Computed values

Within RPBE on r2SCAN geometries, a K substitutional on Al in AlMo$_3$ (Pm$\bar{3}$n, #223) (remark: not checked against measurements) is found to have a solution energy (against bulk K and bulk Al) of 8.54 eV.

Within optB86b-vdW on r2SCAN geometries, a Re substitutional on Ti in AlTi$_2$C (P6$_3$/mmc, #194) (remark: not checked against measurements) is found to have a solution energy (against bulk Re and bulk Ti) of 0.78 eV.

Within PBEsol on r2SCAN geometries, a Bi substitutional on Ni in Al$_3$Ni$_2$ (P$\bar{3}$m1, #164) (rich limits from the elemental reference phases or the onset of spontaneous vacancy formation, neglecting secondary compound phases) (remark: not checked against measurements) is found to have a solution energy (Ni-rich, Bi from bulk Bi) of 4.51 eV and a solution energy (Al-rich, Bi from bulk Bi) of 2.95 eV.

Within PBEsol on r2SCAN geometries, Re interstitial in a-Ni$_{55}$W$_{45}$ (starting positions at the largest voids, after relaxation, mean over sites) (remark: not checked against measurements; a learned potential made the glass) is found to have a solution energy (against bulk Re) of 0.22 eV.

A Co substitutional on Al in PtAl$_2$ (platinum dialuminide) (Fm$\bar{3}$m, #225) was studied in RPBE on r2SCAN geometries (remark: not checked against measurements), where its solution energy (against bulk Co and bulk Al) equals 1.66 eV.

A Sb substitutional on Au in AuAl$_2$ (gold dialuminide) (Fm$\bar{3}$m, #225) was studied in r²SCAN (remark: not checked against measurements), where its solution energy (against bulk Sb and bulk Au) equals 1.87 eV.

A He interstitial defect in Pt (platinum) (Fm$\bar{3}$m, #225) (He dissolved from He gas into its most stable position, adjacent to 2 Pt) was studied in r²SCAN (remark: not checked against measurements; run without spin, though r2SCAN would give the crystal moments), where its solution energy (without zero-point energy) equals 5.00 eV and its solution energy (with zero-point energy) equals 5.11 eV.

Mn on Si's site in TiSi2 (Cmcm) (the lowest of the inequivalent sites) was studied in PBEsol on r2SCAN geometries (remark: not checked against measurements), where its solution energy (against bulk Mn and bulk Si) equals 0.87 eV.

low-density amorphous SiO$_2$ with a single Ga interstitial (+2 charge state, Fermi level at the middle of the gap, averaged over supercells using the most stable site in each) was studied in DD-PBE0 on r2SCAN geometries (remark: not checked against measurements; the glass is a bond-switching model), where its solution energy (against a free Ga atom) equals 0.65 eV.

Within PBEsol on rescaled r2SCAN geometries, a F interstitial defect in NbC (columbium carbide) (Fm$\bar{3}$m, #225) (F at its most stable position, relative to F$_2$ gas) (remark: not checked against measurements; the defect's cell may have distorted, which slightly raises its energy) is found to have a solution energy (without zero-point energy) of 1.61 eV and a solution energy (with zero-point energy from r2SCAN) of 1.62 eV.

Within optB86b-vdW on r2SCAN geometries, an In substitutional on Ni in Ni$_2$Si (dinickel silicide) (Pnma, #62) (lowest-energy inequivalent site) (remark: not checked against measurements) is found to have a solution energy (against bulk In and bulk Ni) of 2.99 eV.

One Ne atom in MgAl$_2$O$_4$ glass (at the minimum-energy site of one simulation cell, centre 2.65 Å from the closest atom of the guest-free glass, closest contact Ne···O = 2.70 Å) was studied in rev-vdW-DF2 on r2SCAN+rVV10 geometries (remark: not checked against measurements; a learned potential made the glass), where its solution energy (from the free gas, negative if bound) equals 0.11 eV.